First-principles data

formula, space group, system, functional, remark, result
ScAl7N8, "Cm, No. 8", "phosphorus in an interstitial position (P_i), atomically ordered alloy", DD-RSH-CAM, a lower state may be missing; this method missed its lab check on levels, zero-phonon transition energy for hole capture by the q = -1 defect 4.11 eV; Franck–Condon shift for hole capture at charge -1 1.54 eV; luminescence peak if a centre of charge -1 captures a hole radiatively 2.57 eV; emission bandwidth at room temperature for hole capture by a center of charge -1 0.75 eV
polar orthorhombic (Pca21) Hf0.5Zr0.5O2 with Si on 6.25% of the cation sites, -, "(111) film at 0% biaxial strain, one quasi-random Hf15Zr15Si2O64 cell, single domain, axis 1 the long one and 3 along the polarization as counted from fluorite", DFT-LDA, not checked against measurements, second-order elastic constant C11 338 GPa; second-order elastic constant C22 357 GPa; second-order elastic constant C33 373 GPa; second-order elastic constant C23 116 GPa; second-order elastic constant C13 107 GPa; second-order elastic constant C12 122 GPa
"Si(111) capped by a monolayer of H, one on each topmost Si", -, "etch step (*Si)SiF3 + HF(g) → *SiH + SiF4(g) (HF breaking the last Si-Si back bond; once the site has reacted with 2 HF), 1.15 nm² supercell", RPBE//r2SCAN+rVV10, not checked against measurements, "binding energy of the reactant on the surface before reaction (negative if bound) -0.03 eV; reaction energy from the separated reactants to the separated products -1.99 eV; reaction energy before product desorption, relative to the separated reactants -1.77 eV; E_des(product) -0.23 eV"
Y on the Al site of an amorphous Al2O3 film stacked between Mo(110) electrodes, -, "at interface 1, 2.7 Å from the electrode's outer plane, bonded to 4 O, 8.9×10¹³ per cm²", DFT (PBEsol), one site in one model, "number of electrons the electrode gains from the defect, from Bader analysis -0.21; net Bader charge of the Y atom 2.08 e"
single gas-phase pair of neutral Br and Au atoms, -, "head-on impact, CM-frame energies, lowest electronic state obtained", scalar-relativistic r2SCAN, not checked against measurements, r_min(E = 1 eV) 1.842 angstrom; r_min(E = 3 eV) 1.769 angstrom; r_min(E = 10 eV) 1.621 angstrom; r_min(E = 30 eV) 1.424 angstrom; r_min(E = 100 eV) 1.171 angstrom; r_min(E = 300 eV) 0.941 angstrom
gaseous InMeF, -, name: fluoro(methyl)indium, binary-encounter-Bethe (BEB) theory on Hartree-Fock orbitals with an ωB97M-V threshold, not checked against measurements, total electron ionization cross section at 70 eV 7.67 Å²; total electron ionization cross section at 100 eV 7.73 Å²; total electron ionization cross section at 200 eV 6.59 Å²; total electron ionization cross section at 500 eV 4.16 Å²; total electron ionization cross section at 1000 eV 2.62 Å²
a-Al2O3 with OH coverage of 7.2 nm⁻², -, "C atom (bonded to H, 2 C and Co; one of 5 alike) of intact adsorbed CoCp(CO)2, adsorbed at an areal density of 0.90/nm²", r2SCAN ΔSCF on r2SCAN+rVV10 geometries, "its lab check passed, but had no case like this; one small patch, and a learned potential made the glass; the surface is metastable, as it has a lower form", BE(C 1s) relative to E_vac of the surface prior to adsorption (single-line experimental calibration) 290.80 eV
polar orthorhombic (Pca21) HfO2 with Si on 6.25% of the cation sites, -, "epitaxially strained to the (001) plane of the polar phase at +2% biaxial strain, in its own lowest-energy orientation, single Hf30Si2O64 SQS", DFT-LDA, not checked against measurements, theoretical bandgap energy (counting any defect levels) 4.31 eV